[r2SCAN] GaGeIn2La6 (No. 22): heat of formation = -0.6 eV atom⁻¹